Simulation summary

crystal & functional & remark & log10 of the backward rate constant in s⁻¹ (300 °C, per site at unit coverages) \\
\hline
fragmentation of surface-bound CHOH into surface-bound CH and OH on the (001) face of beta-Mo$_2$N terminated by molybdenum and nitrogen & harmonic transition-state theory on optB88-vdW//rev-vdW-DF2 & the same calculation in rev-vdW-DF2 missed its lab check on barriers; the saddle has no imaginary mode on a rigid slab & -4.2 \\